Simulation summary

With MACE-MPA-0 (machine-learned potential), we obtain for a Si dopant on a vanadium site ($\mathrm{Si_{V}}$) in Cr3Si-type GeV$_3$ (1 in 24) a substitution energy of 0.35 eV.
With r²SCAN, we obtain for a zinc diphosphide(010) slab (Pna2$_1$) (10.2 Å film) an average nearest-neighbour interatomic distance of 2.227 Å, a distance between the top and bottom atomic planes of the slab of 8.997 Å and a shortest nearest-neighbor distance of 2.084 Å.
Calculations on Mo$_2$Nb$_6$Ta (C2/m) with SevenNet-0 (machine-learned potential) yield a volume of 17.7 Å^3/atom.
With HSE06, we obtain for N$_4$Sc$_2$Zr$_3$ (P$\bar{3}$m1) a mean density of states in a window of roughly ±0.4 eV centred on E$_F$ of 0.247 states/eV per atom.
Calculations on AlCuNiZn (P4mm) with r²SCAN-L yield a mean density of states in a window of roughly ±0.2 eV centred on E$_F$ of 0.341 states/eV per atom and a mean carrier speed at the Fermi energy of 7.996 10⁵ m/s.
Calculations on a neutral vacant Mg site ($\mathrm{Va_{Mg}}$) (next to 2 Bi and 10 Mg) in BiMg$_8$ (I4/mmm) (72-atom cell) with optB86b-vdW (remark: doubtful) yield a mean density of states in a window of roughly ±0.4 eV centred on E$_F$ of 0.402 states/eV per atom.
With PBEsol, we obtain for a SbY$_2$(100) slab (P4/nmm) (6.6 Å film) a mean density of states in a window of roughly ±0.2 eV centred on E$_F$ of 1.266 states/eV per atom.
Calculations on Ta substituting for W (site 1 of 2) in W3O8 (P2/c) (1 in 12) with r²SCAN-L yield a mean density of states in a window of roughly ±0.4 eV centred on E$_F$ of 0.386 states/eV per atom.
Calculations on a GeNiZr$_4$(100) slab (I422) (9.7 Å film) with r²SCAN yield an average nearest-neighbour interatomic distance of 2.702 Å, a distance between the top and bottom atomic planes of the slab of 8.267 Å and a shortest nearest-neighbor distance of 2.616 Å.
Calculations on an AlAu$_2$Sc(110) slab (Fm$\bar{3}$m) (11.5 Å film) with LDA yield a mean density of states in a window of roughly ±0.2 eV centred on E$_F$ of 0.515 states/eV per atom.
With r²SCAN, we obtain for a CsH$_6$KSi(110) slab (F$\bar{4}$3m) (8.6 Å film) an ionization potential of 4.48 eV.
With r²SCAN, we obtain for CaMg$_6$Y$_2$ (P6/mmm) a volume of 27.3 Å^3/atom.